Calculated properties

Q: What does DFT-LDA give for Ir substituting for Ca (Ir(Ca)) in rock-salt calcium oxide [Fm-3m] (1 of 16 replaced)?
A: The computed gap between the highest occupied and lowest unoccupied levels is 0.419 eV.

Q: What does DD-PBE0 give for a neutral H vacancy (site 1 of 2) in alpha-CaB2H8 [Fddd] (44-atom cell)?
A: The computed gap between the highest occupied and lowest unoccupied levels is 4.169 eV, the total spin moment ms of the cell is 1 μ_B and the highest spin moment of any atom is 0.331 μ_B.

Q: What does optPBE-vdW give for Sb substituting for Se (Sb(Se)) in LiInSe2 (lithium indium diselenide) [I4_1/amd] (1 of 16 replaced)?
A: The computed gap between the highest occupied and lowest unoccupied levels is 0.000 eV.

Q: What does r2SCAN+D4 give for B substituting for C (B(C)) in KC [I4_1/acd] (1 of 16 replaced)?
A: The computed gap between the highest occupied and lowest unoccupied levels is 1.392 eV.

Q: What does DD-RSH-CAM give for I substituting for Te (I(Te)) in Cu3NbS2Te2 [Cmm2] (1 of 8 replaced)?
A: The computed gap between the highest occupied and lowest unoccupied levels is 1.002 eV, the total spin moment ms of the cell is 1 μ_B and the highest spin moment of any atom is 0.517 μ_B.

Q: What does HSE06 hybrid DFT give for SnSi6 [C2/m]?
A: The computed gap between the highest occupied and lowest unoccupied levels is 0.161 eV.

Q: What does DD-RSH-CAM give for Sc substituting for Nb (Sc(Nb)) in M-yttrium niobate (1 of 4 replaced)?
A: The computed gap between the highest occupied and lowest unoccupied levels is 3.853 eV, the total spin moment ms of the cell is 2 μ_B and the highest spin moment of any atom is 0.862 μ_B.

Task: estimate the GFN1-xTB (tight binding) result for Cl substituting for S (site 3 of 3) in W2S3Se [Imm2] (1 in 12).
Answer: computed gap between the highest occupied and lowest unoccupied levels 0.000 eV

Task: estimate the GW (G0W0 from HSE06) result for H substituting for O (H(O)) (site 3 of 4) in CaAl2O4 (monocalcium aluminate) [P2_1/m] (doped with 12.5% hydrogen) (remark: doubtful).
Answer: computed gap between the highest occupied and lowest unoccupied levels 0.915 eV

Q: What does HSE06 hybrid DFT give for Se substituting for O (Se(O)) (site 3 of 4) in Ba2VO4 [P2_1/c] (1 of 16 replaced)?
A: The computed gap between the highest occupied and lowest unoccupied levels is 2.153 eV, the total spin moment ms of the cell is 4 μ_B and the highest spin moment of any atom is 0.763 μ_B.

Q: What does DFT (PBEsol) give for neutral antisite Sb on the P sublattice (Sb(P)) (site 5 of 5) in In4Al4P5Sb3 [Pm] (64 atoms/cell)?
A: The computed gap between the highest occupied and lowest unoccupied levels is 0.152 eV.

Q: What does DFT-LDA give for Sc substituting for Ga (Sc(Ga)) (2-fold site) in FeGa3 (iron trigallide) [P4_2/mnm] (1 of 24 replaced)?
A: The computed gap between the highest occupied and lowest unoccupied levels is 0.052 eV.

Q: What does HSE06 hybrid DFT give for MgVO3 [Cmcm]?
A: The computed gap between the highest occupied and lowest unoccupied levels is 4.092 eV and the highest spin moment of any atom is 0.793 μ_B.

Task: estimate the HISS result for Na2SVO4F3 [P-1].
Answer: computed gap between the highest occupied and lowest unoccupied levels 4.871 eV and highest spin moment of any atom 1.650 μ_B

Task: estimate the DFT (PBEsol) result for I substituting for Se (next to 3 Ag, 1 Bi and 2 Sb) in Ag2BiSbSe4 [Imma] (1 in 16).
Answer: computed gap between the highest occupied and lowest unoccupied levels 0.000 eV

Q: What does optB86b-vdW give for kesterite CZTSe [I-4] (remark: doubtful: the k-points may have missed a band edge, or a crossing of bands)?
A: The computed gap between the highest occupied and lowest unoccupied levels is 0.037 eV.

Q: What does DFT (PBEsol) give for As substituting for Te in Hg3Se2Te [Cc] (1 in 6)?
A: The computed gap between the highest occupied and lowest unoccupied levels is 0.000 eV.

Task: estimate the DFT (PBEsol) result for Si substituting for P (site 2 of 2) in Hg2Ge2P3As [C2] (1 in 12).
Answer: computed gap between the highest occupied and lowest unoccupied levels 0.000 eV

Q: What does DFT (PBEsol) give for a neutral Sr vacancy (V(Sr)) in Sr3GeN3 [R-3] (28 atoms/cell)?
A: The computed gap between the highest occupied and lowest unoccupied levels is 0.086 eV.

Task: estimate the DFT (PBEsol) result for N substituting for O in Ba2FeNbO6 [Fm-3m] (1 in 24) (remark: not the ground state; doubtful: the moment doesn't fit the electron count, so bands are partly filled on this k-mesh).
Answer: computed gap between the highest occupied and lowest unoccupied levels 0.000 eV

Q: What does optPBE-vdW give for a neutral Sn vacancy (V(Sn)) (site 3 of 4) in Sn4PtS9Se [P3m1] (45 atoms/cell)?
A: The computed gap between the highest occupied and lowest unoccupied levels is 0.090 eV.

Task: estimate the AM05 result for Si substituting for B (site 1 of 2) in InAl3B2As6 [P1] (1 in 4).
Answer: computed gap between the highest occupied and lowest unoccupied levels 0.000 eV

Q: What does MS-B86bl give for InN [F-43m]?
A: The computed gap between the highest occupied and lowest unoccupied levels is 0.000 eV.

Task: estimate the DFT (PBEsol) result for Si substituting for P (Si(P)) in AgIn3P2Se2 [P-4m2] (1 of 8 replaced).
Answer: computed gap between the highest occupied and lowest unoccupied levels 0.000 eV

Task: estimate the B1WC result for a neutral Br vacancy (V(Br)) in Fr2PoCl4Br2 [I4/mmm] (36 atoms/cell).
Answer: computed gap between the highest occupied and lowest unoccupied levels 1.626 eV, total spin moment ms of the cell 1 μ_B and highest spin moment of any atom 0.327 μ_B

Task: estimate the DFT (PBEsol) result for Sn substituting for In in AgInS2 [R3m] (25% Sn).
Answer: computed gap between the highest occupied and lowest unoccupied levels 0.000 eV

Task: estimate the DFT-LDA result for a neutral In vacancy (V(In)) (site 1 of 2) in In5AlAs6 [P31m] (36 atoms/cell).
Answer: computed gap between the highest occupied and lowest unoccupied levels 0.000 eV

Task: estimate the rVV10 result for SnSi2Ge3 [P6_3mc].
Answer: computed gap between the highest occupied and lowest unoccupied levels 0.000 eV

Q: What does r2SCAN+rVV10 give for Mn substituting for W (Mn(W)) in tetragonal calcium tungstate (doped with 12.5% manganese)?
A: The computed gap between the highest occupied and lowest unoccupied levels is 0.459 eV.

Task: estimate the HSE06 hybrid DFT result for CaInVF6 [P312].
Answer: computed gap between the highest occupied and lowest unoccupied levels 3.206 eV and highest spin moment of any atom 1.657 μ_B

Q: What does r2SCAN+D3(BJ) give for YTiSi2O7 [C2]?
A: The computed gap between the highest occupied and lowest unoccupied levels is 1.063 eV.

Task: estimate the HSE06 hybrid DFT result for Co substituting for Li in ferroelectric LiTaO3 [R3c] (1 in 8).
Answer: computed gap between the highest occupied and lowest unoccupied levels 1.816 eV, total spin moment ms of the cell 2 μ_B and highest spin moment of any atom 2.057 μ_B